{"formula": "Si0.5Ge0.5(100) 2×1 with a single Cl bonded to each dimer atom", "case": "etch step Cl2(g) → 2 Cl (together on the site's own Si), with the surface's Ge-Si (the named bond) and Si-Cl parted, and Ge-Cl formed (the first reaction of Cl2 near the Si-Ge back bond of (*Ge)(*Si)SiCl2; once the site has reacted with 1 Cl2), 1.22 nm² surface cell", "xc": "transition-state theory on r2SCAN+rVV10", "remark": "this method missed its lab check on barriers; a higher saddle may lie on the way; another bond may react more easily; includes the strain of a crowded layer; one random arrangement of the alloy", "base-10 logarithm of the forward rate per unoccupied site in s⁻¹, from the gas at 1 Torr, 25 °C": -7.3, "base-10 logarithm of the forward rate per unoccupied site in s⁻¹, from the gas at 1 Torr, 250 °C": -3.1, "base-10 logarithm of the forward rate per unoccupied site in s⁻¹, from the gas at 1 Torr, 600 °C": -0.7, "log10 of the kinetic constant in s⁻¹ for the adsorbed molecule passing over the barrier at 25 °C": -0.8, "log10 of the kinetic constant in s⁻¹ for the adsorbed molecule passing over the barrier at 250 °C": 4.5}
{"formula": "α-cristobalite SiO2(101) surface with 4.9 single silanol groups/nm²", "case": "reaction O-Zr(C5H5)(NMe2)2* + H2O2 → O-Zr(C5H5)(NMe2)(OOH)* + HNMe2 (co-reactant's ligand exchange; following O-H* + ZrCp(NMe2)3 → O-Zr(C5H5)(NMe2)2* + HNMe2; the grafted Zr is bonded to one O of the surface), 1.63 nm² supercell", "xc": "transition-state theory on HSE06-D3(BJ)//r2SCAN+rVV10 with a ωB97M-V cluster correction", "remark": "r2SCAN+rVV10 missed its lab check on barriers; a barrierless path may exist; a lower path may exist", "log10 of the gas-surface reaction rate per available site (s⁻¹) at a reactant partial pressure of 1 Torr and 100 °C": 4.7, "log10 of the gas-surface reaction rate per available site (s⁻¹) at a reactant partial pressure of 1 Torr and 200 °C": 3.8, "log10 of the gas-surface reaction rate per available site (s⁻¹) at a reactant partial pressure of 1 Torr and 300 °C": 3.3, "log10 of the gas-surface reaction rate per available site (s⁻¹) at a reactant partial pressure of 1 Torr and 400 °C": 2.9}
{"formula": "monoclinic HfO2(-111) bearing 2.3 terminal OH and 2.3 bridging OH per nm² (hydroxylated)", "case": "reaction O-BCl2* + H2O → O-BCl(OH)* + HCl (co-reactant's ligand exchange; following O-H* + BCl3 → O-BCl2* + HCl; the grafted B is bonded to two O of the surface), 1.31 nm² supercell", "xc": "transition-state theory on rev-vdW-DF2//r2SCAN+rVV10", "remark": "r2SCAN+rVV10 missed its lab check on barriers; the barrier may be largely the molecule's release from another site; the reference surface relaxed to a lower form", "log10 of the gas-surface reaction rate per available site (s⁻¹) at a reactant partial pressure of 1 Torr and 300 °C": -1.4, "log10 of the gas-surface reaction rate per available site (s⁻¹) at a reactant partial pressure of 1 Torr and 400 °C": -0.7, "base-10 log of the elementary-step rate constant, in s⁻¹, from the adsorbed initial state at 100 °C": -7.5, "base-10 log of the elementary-step rate constant, in s⁻¹, from the adsorbed initial state at 200 °C": -3.0, "base-10 log of the elementary-step rate constant, in s⁻¹, from the adsorbed initial state at 300 °C": -0.1, "base-10 log of the elementary-step rate constant, in s⁻¹, from the adsorbed initial state at 400 °C": 2.0}
{"formula": "β-Si3N4(0001) with 6.0 × 10¹⁴ NH2/cm² and 6.0 × 10¹⁴ NH/cm²", "case": "etch step (*N)SiF3 + FNO(g) → *N(NO) + SiF4(g) (FNO breaking the last Si-N back bond; once the site has reacted with 2 HF), 1.50 nm² surface cell", "xc": "transition-state theory on HSE06-D3(BJ)//r2SCAN+rVV10", "remark": "r2SCAN+rVV10 missed its lab check on barriers; a lower path may exist", "log10 of the forward rate per vacant site (s⁻¹) from the gas at a reactant partial pressure of 1 Torr and 25 °C": -4.3, "log10 of the forward rate per vacant site (s⁻¹) from the gas at a reactant partial pressure of 1 Torr and 250 °C": -2.2, "log10 of the forward rate per vacant site (s⁻¹) from the gas at a reactant partial pressure of 1 Torr and 600 °C": -1.0, "log base 10 of the per-second reaction rate constant of the adsorbed species at 25 °C": 1.1, "log base 10 of the per-second reaction rate constant of the adsorbed species at 250 °C": 5.6, "log base 10 of the per-second reaction rate constant of the adsorbed species at 600 °C": 7.9}
{"formula": "fluorinated ZnO(10-10) in the wurtzite structure, 11.9×10¹⁴ F/cm²", "case": "ligand transfer F* + PCl3 → Cl* + PFCl2, which hands Cl to a top Zn atom (originally bonded to 4 F and 1 O), 1.34 nm² surface cell", "xc": "transition-state theory on r2SCAN+rVV10", "remark": "this method missed its lab check on barriers; a higher saddle may lie on the way; the barrier may be largely the molecule's release from another site; the surface is metastable, as it has a lower form", "base-10 logarithm of the forward rate per unoccupied site in s⁻¹, from the gas at 1 Torr, 150 °C": 1.6, "base-10 logarithm of the forward rate per unoccupied site in s⁻¹, from the gas at 1 Torr, 250 °C": 1.4, "base-10 logarithm of the forward rate per unoccupied site in s⁻¹, from the gas at 1 Torr, 350 °C": 1.3, "log10 of the kinetic constant in s⁻¹ for the adsorbed molecule passing over the barrier at 150 °C": 5.9, "log10 of the kinetic constant in s⁻¹ for the adsorbed molecule passing over the barrier at 250 °C": 7.1, "log10 of the kinetic constant in s⁻¹ for the adsorbed molecule passing over the barrier at 350 °C": 7.9}
{"formula": "fluorine-terminated silicon (110) with one Si-F bond per top-layer atom", "case": "etch step F2(g) → F (on a further Si) + F (on the site's neighbour Si), with the surface's Si-Si parted (the first reaction of F2 near the Si-Si chain bond of (*Si)(*SiF)2SiF), 1.25 nm² surface cell", "xc": "transition-state theory on rev-vdW-DF2//r2SCAN+rVV10", "remark": "r2SCAN+rVV10 missed its lab check on barriers; a lower path may exist; another bond may react more easily", "log10 of the forward rate per vacant site (s⁻¹) from the gas at a reactant partial pressure of 1 Torr and 25 °C": 3.3, "log10 of the forward rate per vacant site (s⁻¹) from the gas at a reactant partial pressure of 1 Torr and 250 °C": 3.5, "log10 of the forward rate per vacant site (s⁻¹) from the gas at a reactant partial pressure of 1 Torr and 600 °C": 3.7, "log base 10 of the per-second reaction rate constant of the adsorbed species at 25 °C": 11.1}
{"formula": "otherwise H-covered Ge(001) with a (2×1) reconstruction", "case": "reaction SbH3(g) → SbH2* + H* (dissociative adsorption; SbH2 goes to the Sn atom and H to the Ge atom) at the two atoms of one dimer (bare Ge and bare Sn), 2.56 nm² surface cell", "xc": "transition-state theory on rev-vdW-DF2//r2SCAN+rVV10", "remark": "r2SCAN+rVV10 missed its lab check on barriers; one fragment hasn't reached its own site", "log10 of the rate in s⁻¹ per unoccupied site for gas-phase reactant at 1 Torr crossing the barrier at 300 °C": 3.6, "log10 of the rate in s⁻¹ per unoccupied site for gas-phase reactant at 1 Torr crossing the barrier at 400 °C": 3.4, "log10 of the rate in s⁻¹ per unoccupied site for gas-phase reactant at 1 Torr crossing the barrier at 500 °C": 3.3, "log10[k(300 °C)/s⁻¹], starting from the adsorbed state": 8.9, "log10[k(400 °C)/s⁻¹], starting from the adsorbed state": 9.4, "log10[k(500 °C)/s⁻¹], starting from the adsorbed state": 9.8}
{"formula": "hydroxylated rutile-phase SnO2(110) bearing 4.7 terminal and 4.7 bridging OH groups per nm²", "case": "reaction O-ZnEt* + H2O → O-Zn(OH)* + C2H6 (co-reactant's ligand exchange; following O-H* + ZnEt2 → O-ZnEt* + C2H6; the grafted Zn is bonded to one O and one OH of the surface), 1.29 nm² surface cell", "xc": "transition-state theory on RPBE//r2SCAN+rVV10", "remark": "r2SCAN+rVV10 missed its lab check on barriers; a lower path may exist; sensitive to the slab's thickness", "log10 of the rate in s⁻¹ per unoccupied site for gas-phase reactant at 1 Torr crossing the barrier at 100 °C": -9.5, "log10 of the rate in s⁻¹ per unoccupied site for gas-phase reactant at 1 Torr crossing the barrier at 200 °C": -7.3, "log10 of the rate in s⁻¹ per unoccupied site for gas-phase reactant at 1 Torr crossing the barrier at 300 °C": -5.8, "log10 of the rate in s⁻¹ per unoccupied site for gas-phase reactant at 1 Torr crossing the barrier at 400 °C": -4.8, "log10[k(100 °C)/s⁻¹], starting from the adsorbed state": -1.1, "log10[k(200 °C)/s⁻¹], starting from the adsorbed state": 1.8}
{"formula": "Ge(100)-(2×1) with H-Ge-Ge-H surface dimers", "case": "reaction Ge-H* + SiCl4 → Ge-Cl* + SiHCl3 (ligand's swap with surface hydrogen), 1.28 nm² surface cell", "xc": "transition-state theory on ωB97M-V//r2SCAN+rVV10 with a CCSD(T) cluster correction", "remark": "not checked against measurements", "log10 of the rate in s⁻¹ per unoccupied site for gas-phase reactant at 1 Torr crossing the barrier at 100 °C": -17.6, "log10 of the rate in s⁻¹ per unoccupied site for gas-phase reactant at 1 Torr crossing the barrier at 200 °C": -13.5, "log10 of the rate in s⁻¹ per unoccupied site for gas-phase reactant at 1 Torr crossing the barrier at 300 °C": -10.9, "log10 of the rate in s⁻¹ per unoccupied site for gas-phase reactant at 1 Torr crossing the barrier at 400 °C": -9.0, "log10[k(100 °C)/s⁻¹], starting from the adsorbed state": -11.7, "log10[k(200 °C)/s⁻¹], starting from the adsorbed state": -6.6}
{"formula": "(2×1)-reconstructed diamond(100) surface, each dimer carbon bonded to a single H", "case": "etch step (*C)2(*CH)CH + NF2(g) → (*C)2(*CH)C• + NHF2(g) (NF2• taking H), 1.01 nm² surface cell", "xc": "transition-state theory on HSE06-D3(BJ)//r2SCAN+rVV10 with a ωB97M-V cluster correction", "remark": "r2SCAN+rVV10 missed its lab check on barriers; semilocal DFT tends to lower or remove radicals' barriers; the products lie above the transition state", "log10 of the forward rate per vacant site (s⁻¹) from the gas at a reactant partial pressure of 1 Torr and 25 °C": -15.1, "log10 of the forward rate per vacant site (s⁻¹) from the gas at a reactant partial pressure of 1 Torr and 250 °C": -7.6, "log10 of the forward rate per vacant site (s⁻¹) from the gas at a reactant partial pressure of 1 Torr and 600 °C": -3.4, "log base 10 of the per-second reaction rate constant of the adsorbed species at 25 °C": -6.4}
{"formula": "hydroxylated (0001) surface of α-Al2O3 with a bridging OH density of 15.3 nm⁻²", "case": "reaction O-AlMe2* + N2O → O-AlMe(OMe)* + N2 (oxidant's insertion; following O-H* + AlMe3 → O-AlMe2* + CH4; the grafted Al is bonded to one O and one OH of the surface), 1.37 nm² surface cell", "xc": "transition-state theory on RPBE//r2SCAN+rVV10", "remark": "not checked against measurements", "log10 of the rate in s⁻¹ per unoccupied site for gas-phase reactant at 1 Torr crossing the barrier at 100 °C": -21.5, "log10 of the rate in s⁻¹ per unoccupied site for gas-phase reactant at 1 Torr crossing the barrier at 200 °C": -16.4, "log10 of the rate in s⁻¹ per unoccupied site for gas-phase reactant at 1 Torr crossing the barrier at 300 °C": -13.1, "log10 of the rate in s⁻¹ per unoccupied site for gas-phase reactant at 1 Torr crossing the barrier at 400 °C": -10.7}
{"formula": "3C-SiC(001) 2×1 covered by H", "case": "reaction SiH2Cl2(g) + H* → SiH2Cl* + HCl(g) (exchange with a surface group; the two bonds swap partners) at a surface Si atom, 1.52 nm² surface cell", "xc": "transition-state theory on HSE06-D3(BJ)//r2SCAN+rVV10", "remark": "not checked against measurements", "log10 of the rate in s⁻¹ per unoccupied site for gas-phase reactant at 1 Torr crossing the barrier at 1100 °C": -5.5, "log10 of the rate in s⁻¹ per unoccupied site for gas-phase reactant at 1 Torr crossing the barrier at 1350 °C": -4.1, "log10 of the rate in s⁻¹ per unoccupied site for gas-phase reactant at 1 Torr crossing the barrier at 1600 °C": -3.1, "log10[k(1100 °C)/s⁻¹], starting from the adsorbed state": 3.4}
{"formula": "InP(110) surface, no adsorbates or surface termination groups", "case": "reaction H2 → H* + H* (dissociative adsorption), 1.47 nm² surface cell", "xc": "transition-state theory on HSE06-D3(BJ)//r2SCAN+rVV10", "remark": "r2SCAN+rVV10 missed its lab check on barriers", "log10 of the rate in s⁻¹ per unoccupied site for gas-phase reactant at 1 Torr crossing the barrier at 100 °C": -14.3, "log10 of the rate in s⁻¹ per unoccupied site for gas-phase reactant at 1 Torr crossing the barrier at 200 °C": -10.4, "log10 of the rate in s⁻¹ per unoccupied site for gas-phase reactant at 1 Torr crossing the barrier at 300 °C": -7.9, "log10 of the rate in s⁻¹ per unoccupied site for gas-phase reactant at 1 Torr crossing the barrier at 400 °C": -6.1}
{"formula": "GaN(0001):H", "case": "reaction N2H4(g) + H* → N2H3* + H2(g) (exchange with a surface group; the molecule's H atom bonds to the surface group's H atom, and the rest of the molecule stays on the surface) at a surface Ga atom, θ(H) = 3/4, in-plane cell area 1.05 nm²", "xc": "transition-state theory on ωB97M-V//r2SCAN+rVV10", "remark": "not checked against measurements", "log10 of the rate in s⁻¹ per unoccupied site for gas-phase reactant at 1 Torr crossing the barrier at 700 °C": 2.9, "log10 of the rate in s⁻¹ per unoccupied site for gas-phase reactant at 1 Torr crossing the barrier at 900 °C": 2.7, "log10 of the rate in s⁻¹ per unoccupied site for gas-phase reactant at 1 Torr crossing the barrier at 1100 °C": 2.6, "log₁₀ of the first-order rate constant for crossing the barrier from an intermediate, in s⁻¹, at 700 °C": 3.7, "log₁₀ of the first-order rate constant for crossing the barrier from an intermediate, in s⁻¹, at 900 °C": 5.4, "log₁₀ of the first-order rate constant for crossing the barrier from an intermediate, in s⁻¹, at 1100 °C": 6.6}
{"formula": "clean InAs(001)-β2(2×4)", "case": "reaction H2S(g) → SH* + H* (dissociative adsorption; SH goes to the In atom and H to the As atom) at a threefold atom at the trench's edge and the dimer atom that it bears (bare In and bare As), 2.96 nm² cell", "xc": "transition-state theory on RPBE//r2SCAN+rVV10", "remark": "r2SCAN+rVV10 missed its lab check on barriers", "log10 of the rate in s⁻¹ per unoccupied site for gas-phase reactant at 1 Torr crossing the barrier at 400 °C": -1.0, "log10 of the rate in s⁻¹ per unoccupied site for gas-phase reactant at 1 Torr crossing the barrier at 550 °C": -0.3, "log10 of the rate in s⁻¹ per unoccupied site for gas-phase reactant at 1 Torr crossing the barrier at 700 °C": 0.2}
{"formula": "clean anatase TiO2(001)", "case": "etch step *TiBr2 + HBr(g) → *TiBr2-Br + H (on 1 O), where Br is shared with Ti (HBr splitting its H-Br bond; once the site has reacted with 2 HBr), 1.28 nm² surface cell", "xc": "transition-state theory on RPBE//r2SCAN+rVV10", "remark": "not checked against measurements; the reference surface relaxed to a lower form; the surface is metastable, as it has a lower form", "base-10 logarithm of the forward rate per unoccupied site in s⁻¹, from the gas at 1 Torr, 25 °C": -25.7, "base-10 logarithm of the forward rate per unoccupied site in s⁻¹, from the gas at 1 Torr, 250 °C": -13.6, "base-10 logarithm of the forward rate per unoccupied site in s⁻¹, from the gas at 1 Torr, 600 °C": -7.1}
{"formula": "bare Pt(111) surface", "case": "etch step CF4(g) → CF3 (on 1 Pt) + F (on 1 Pt) (CF4 breaking its C-F bond), 1.07 nm² surface cell", "xc": "transition-state theory on RPBE//r2SCAN+rVV10", "remark": "not checked against measurements; its electronic state is in doubt", "base-10 logarithm of the forward rate per unoccupied site in s⁻¹, from the gas at 1 Torr, 25 °C": -43.6, "base-10 logarithm of the forward rate per unoccupied site in s⁻¹, from the gas at 1 Torr, 250 °C": -23.1, "base-10 logarithm of the forward rate per unoccupied site in s⁻¹, from the gas at 1 Torr, 600 °C": -11.9}
{"formula": "bare InN(11-20) surface", "case": "reaction NH3(g) → NH2* + H* (dissociative adsorption; NH2 goes to the In atom and H to the N atom) at two bonded surface atoms (bare In and bare N), 1.40 nm² surface cell", "xc": "transition-state theory on rev-vdW-DF2//r2SCAN+rVV10", "remark": "r2SCAN+rVV10 missed its lab check on barriers", "log10 of the rate in s⁻¹ per unoccupied site for gas-phase reactant at 1 Torr crossing the barrier at 400 °C": 4.2, "log10 of the rate in s⁻¹ per unoccupied site for gas-phase reactant at 1 Torr crossing the barrier at 550 °C": 3.9, "log10 of the rate in s⁻¹ per unoccupied site for gas-phase reactant at 1 Torr crossing the barrier at 700 °C": 3.8, "log10[k(400 °C)/s⁻¹], starting from the adsorbed state": 5.3, "log10[k(550 °C)/s⁻¹], starting from the adsorbed state": 6.8, "log10[k(700 °C)/s⁻¹], starting from the adsorbed state": 7.8}
{"formula": "bare GaAs(110) surface", "case": "reaction AsH3(g) → AsH2* + H* (dissociative adsorption; AsH2 goes to the Ga atom and H to the As atom) at two top atoms that face each other across a trough (bare Ga and bare As), 1.35 nm² surface cell", "xc": "transition-state theory on rev-vdW-DF2//r2SCAN+rVV10", "remark": "r2SCAN+rVV10 missed its lab check on barriers", "log10 of the rate in s⁻¹ per unoccupied site for gas-phase reactant at 1 Torr crossing the barrier at 400 °C": 2.8, "log10 of the rate in s⁻¹ per unoccupied site for gas-phase reactant at 1 Torr crossing the barrier at 550 °C": 2.7, "log10 of the rate in s⁻¹ per unoccupied site for gas-phase reactant at 1 Torr crossing the barrier at 700 °C": 2.7, "log10[k(400 °C)/s⁻¹], starting from the adsorbed state": 9.7, "log10[k(550 °C)/s⁻¹], starting from the adsorbed state": 10.2, "log10[k(700 °C)/s⁻¹], starting from the adsorbed state": 10.5}
{"formula": "β-ZrF4(100) with one added ZrF4 unit", "case": "ligand transfer F* + SiCl4 → Cl* + SiFCl3, which hands Cl to the added Zr atom (originally bonded to 6 F; already with 2 Cl in place of as many F), 1.54 nm² surface cell", "xc": "transition-state theory on r2SCAN+rVV10", "remark": "this method missed its lab check on barriers; the products lie above the transition state", "base-10 logarithm of the forward rate per unoccupied site in s⁻¹, from the gas at 1 Torr, 150 °C": -2.8, "base-10 logarithm of the forward rate per unoccupied site in s⁻¹, from the gas at 1 Torr, 250 °C": -2.3, "base-10 logarithm of the forward rate per unoccupied site in s⁻¹, from the gas at 1 Torr, 350 °C": -1.8, "log10 of the kinetic constant in s⁻¹ for the adsorbed molecule passing over the barrier at 150 °C": 2.2, "log10 of the kinetic constant in s⁻¹ for the adsorbed molecule passing over the barrier at 250 °C": 3.9, "log10 of the kinetic constant in s⁻¹ for the adsorbed molecule passing over the barrier at 350 °C": 5.1}
{"formula": "bare germanium (001) wafer surface, 2×1 reconstructed", "case": "reaction PH3(g) → PH2* + H* (dissociative adsorption; PH2 goes to the B atom and H to the Ge atom) at the two atoms of one dimer (bare Ge and bare B), 2.56 nm² surface cell", "xc": "transition-state theory on rev-vdW-DF2//r2SCAN+rVV10", "remark": "r2SCAN+rVV10 missed its lab check on barriers", "log10 of the rate in s⁻¹ per unoccupied site for gas-phase reactant at 1 Torr crossing the barrier at 400 °C": 4.6, "log10 of the rate in s⁻¹ per unoccupied site for gas-phase reactant at 1 Torr crossing the barrier at 500 °C": 4.3, "log10[k(300 °C)/s⁻¹], starting from the adsorbed state": 6.7, "log10[k(400 °C)/s⁻¹], starting from the adsorbed state": 7.6, "log10[k(500 °C)/s⁻¹], starting from the adsorbed state": 8.3}